With r²SCAN, we obtain for a self-supporting film (orientation (100), thickness 0.75 nm) of RuAl (ruthenium aluminide) in Pm-3m, no. 221 (5 atomic layers thick, Al-terminated top and bottom, current in the [010] direction at 300 K, site-projected within atomic spheres) a layer-resolved ballistic conductance fraction (layer 1 from the top, Al plane) of 4.2 %, a layer-resolved ballistic conductance fraction (layer 2 from the top, Ru plane) of 44.9 % and a layer-resolved ballistic conductance fraction (layer 3 from the top, Al plane) of 1.9 %.